r2SCAN meta-GGA run on HfTiSb (space group I4mm) finished: phonon contribution to the basal-plane electrical resistivity at 300 K = 74.28 μΩ·cm, phonon-induced electrical resistivity in the c direction at 300 K = 43.80 μΩ·cm, λep = 0.435, average distance an electron travels between collisions at 300 K = 2.796 nm
DFT (PBEsol) run on InTi3 (space group I4/mmm) finished: phonon contribution to the basal-plane electrical resistivity at 300 K = 29.83 μΩ·cm, phonon-induced electrical resistivity in the c direction at 300 K = 105.2 μΩ·cm, λep = 0.328, average distance an electron travels between collisions at 300 K = 4.028 nm
r2SCAN meta-GGA run on NiRu5 (space group P-6m2) finished: phonon contribution to the basal-plane electrical resistivity at 300 K = 10.14 μΩ·cm, phonon-induced electrical resistivity in the c direction at 300 K = 13.93 μΩ·cm, λep = 0.473, average distance an electron travels between collisions at 300 K = 5.695 nm
DFT (PBEsol) run on Hf2S (dihafnium sulfide) (space group P63/mmc) finished: phonon contribution to the basal-plane electrical resistivity at 300 K = 43.97 μΩ·cm, phonon-induced electrical resistivity in the c direction at 300 K = 38.29 μΩ·cm, λep = 0.311, average distance an electron travels between collisions at 300 K = 5.560 nm
r2SCAN meta-GGA run on Zn5MgSr (space group I-4m2) finished: phonon contribution to the basal-plane electrical resistivity at 300 K = 21.38 μΩ·cm, phonon-induced electrical resistivity in the c direction at 300 K = 19.40 μΩ·cm, λep = 0.483, average distance an electron travels between collisions at 300 K = 8.602 nm
DFT (PBEsol) run on AlZr2 (space group I4/mmm) finished: phonon contribution to the basal-plane electrical resistivity at 300 K = 26.86 μΩ·cm, phonon-induced electrical resistivity in the c direction at 300 K = 44.11 μΩ·cm, λep = 0.598, average distance an electron travels between collisions at 300 K = 3.988 nm; vs experimental value: AlZr2 (phase not stated): resistivity = 80 μΩ cm (293 K)
r2SCAN meta-GGA run on Ir2RhTa (space group P4/mmm) finished: phonon contribution to the basal-plane electrical resistivity at 300 K = 8.158 μΩ·cm, phonon-induced electrical resistivity in the c direction at 300 K = 8.619 μΩ·cm, λep = 0.217, average distance an electron travels between collisions at 300 K = 17.56 nm
r2SCAN meta-GGA run on NiLaGe2Si (space group I4mm) finished: phonon contribution to the basal-plane electrical resistivity at 300 K = 10.37 μΩ·cm, phonon-induced electrical resistivity in the c direction at 300 K = 36.27 μΩ·cm, λep = 0.262, average distance an electron travels between collisions at 300 K = 14.63 nm
r2SCAN meta-GGA run on Mo2YSi2C (space group P4/mmm) finished: phonon contribution to the basal-plane electrical resistivity at 300 K = 58.25 μΩ·cm, phonon-induced electrical resistivity in the c direction at 300 K = 60.57 μΩ·cm, λep = 0.906, average distance an electron travels between collisions at 300 K = 3.041 nm
DFT (PBEsol) run on NiNbGe (space group P63mc), keeping the ZrNiGe lattice finished: phonon contribution to the basal-plane electrical resistivity at 300 K = 319.4 μΩ·cm, phonon-induced electrical resistivity in the c direction at 300 K = 52.92 μΩ·cm, λep = 0.454, average distance an electron travels between collisions at 300 K = 2.135 nm
r2SCAN meta-GGA run on HfTaAg (space group P4/nmm) finished: phonon contribution to the basal-plane electrical resistivity at 300 K = 24.96 μΩ·cm, phonon-induced electrical resistivity in the c direction at 300 K = 44.12 μΩ·cm, λep = 0.590, average distance an electron travels between collisions at 300 K = 4.162 nm
DFT (PBEsol) run on Mg2Ge (magnesium germanide) (space group P4/nmm) finished: phonon contribution to the basal-plane electrical resistivity at 300 K = 25.39 μΩ·cm, phonon-induced electrical resistivity in the c direction at 300 K = 63.16 μΩ·cm, λep = 0.558, average distance an electron travels between collisions at 300 K = 6.330 nm